Simulation summary

## amorphous InGaZnO4 (a-InGaZnO4), O atom (bonded to 2 In and 1 Ga; 2.73 Å from the defect) at interstitial H (charge +1; as a hydroxyl; nearest metals In at 2.4 Å, Zn at 2.5 Å, Zn at 2.6 Å, In at 2.6 Å and Ga at 2.7 Å)
r2SCAN results
remark: not checked against measurements; a learned potential made the glass; without the cell's charged background, about 0.2 eV higher per unit of positive charge; with the core hole its sign may differ
initial-state oxygen 1s core-electron binding energy minus its mean value in the film without defects: -0.21 eV
O 1s BE shift (initial state only, same atom, defective minus pristine): 0.14 eV